{"formula": "LaRh4Sn6", "sg": "I-42m", "xc": "HSEsol", "computed band gap [eV]": 0.00}
{"formula": "tetragonal HfZr₂Ga₂(100)", "sg": "P4/mbm", "case": "d_slab = 7.2 Å", "xc": "r²SCAN", "computed band gap [eV]": 0.00}
{"formula": "Ge2Bi2Se5", "sg": "Cm", "xc": "LDA", "computed band gap [eV]": 0.25}
{"formula": "tetragonal K₂SrCdBi₂", "sg": "P4̄m2", "xc": "GW (G0W0@r²SCAN)", "computed band gap [eV]": 0.65}